Calculations on Li3MgGa2 (No. 194) with DFT-r2SCAN yield a B0 of 34 GPa.